- Li<sub>2</sub>ScRhO<sub>4</sub> [P2/m, monoclinic]: SevenNet-l3i5 (machine-learned potential) compression modulus 110 GPa